First-principles data

When the hydrogen-carbon pair (Hᵢ–C_{O}) in monoclinic hafnium oxide (P2₁/c) (O site with Hf coordination number 4 and average bond distance 2.20 Å, supercell moment 1 μB for charge -2, 0 μB for charge -3) is calculated with DFT-HSE06 (remark: one charge is never the lowest (negative U); the pair isn't bound at some charges; the host also self-traps holes; from an extrapolated curve; such barriers missed their lab check, and real ones can be far lower), the classical barrier for hole capture at charge state -3 (configuration-coordinate diagram) is 1.44 eV.